DFT results

C3Si5 (Cm); optB88-vdW; theoretical band gap: 0.00 eV
Hf2N3V (P2/m), -2.4% (001) biaxial strain; DFT (PBEsol); magnetic moment: 0.18 μB per atom
KO6RbSb2 (P4/mmm); MACE-MPA-0 (machine-learned potential) (remark: without LO-TO splitting); highest zone-center phonon: 687 cm⁻¹
6H-SiC (P63mc), +2.4% biaxial strain in the (11-20) plane; GFN1-xTB (tight binding); electron effective mass: 0.60 electron masses; vs experiment: unstrained SiC (6H, P63mc): electron mass 0.69 m_e
Pt3In5Al (P3m1); PW91; density of states within about 0.2 eV of the Fermi level: 0.373 states/eV per atom
Si2Sn (P6/mmm); DFT-LDA; formation energy: 0.46 eV per atom
S2SeSn2Te (P3m1), +1% (0001) biaxial strain; r2SCAN+rVV10; density of states within about 0.2 eV of the Fermi level: 0.199 states/eV per atom
Au2In6Sn (P-3m1), -1.2% biaxial strain in the (0001) plane; DFT (PBEsol); volume: 25.0 Å³ per atom
Hf2O7Y2 pyrochlore, ε = +1% along [110], all other strain components zero; DFT (PBE); energy relative to the unstrained cell: 1.029 meV/atom; uniaxial stress, positive in tension: 2.838 GPa
Fe3Mn4Pd3Pt2 (P2/m); DFT (PBEsol) (remark: not the ground state); magnetic moment: 1.93 μB per atom
Mo2Re2S3Te5 (Pm); DFT-LDA; density of states within about 0.4 eV of the Fermi level: 0.202 states/eV per atom
HfNi2Si2 (I4/mmm), +3% biaxial strain in the (100) plane; DFT (PBE); density of states within about 0.2 eV of the Fermi level: 0.567 states/eV per atom
PdZnAl6 (Pmmm); r2SCAN meta-GGA; theoretical band gap: 0.00 eV
AgCu2Sn (Fm-3m); PET-MAD-S 1.6 (machine-learned potential); formation energy: 0.09 eV per atom
GeSi5 (C2/m), [010] axis strained uniaxially by -3%; r2SCAN0; theoretical band gap: 1.33 eV
O6PbSrTi2 (P4/mmm); DFT (PBE); hole mass (harmonic mean over directions): 0.510 m_e
O6SnSr2Ti (P4/mcc); rSCAN (remark: doubtful: it includes the strain energy of another functional's geometry); formation energy: -3.00 eV per atom
LaNbO8Si2 (I-4m2); DFT (PBE) (remark: doubtful); electron effective mass: 5.91 electron masses
SnPb2O6 (C2/m); DFT (PBEsol); mean distance from the Pb site to its 4 nearest neighbours: 2.159 Å
half-Heusler BiNiSc; MACE-MPA-0 (machine-learned potential) (remark: without LO-TO splitting); highest zone-center phonon: 213 cm⁻¹
BiCuSeTe (R3m); DFT (PBEsol); theoretical smallest direct gap: 0.753 eV
orthorhombic GeMgN2, -0.75% (001) biaxial strain; DFT (PBE); hole mass (harmonic mean over directions): 0.598 m_e; energy relative to the unstrained cell: 1.489 meV/atom; mean in-plane stress, positive in tension: -2.505 GPa
TiS2, sheet; DFT (PBEsol); mean distance to the nearest neighbour: 2.402 Å; height between the outermost atoms: 2.857 Å; lattice constant a: 3.345 Å; mean distance from the Ti site to its 6 nearest neighbours: 2.402 Å
LiIn2Sn (Fm-3m); rev-vdW-DF2; density of states within about 0.2 eV of the Fermi level: 0.646 states/eV per atom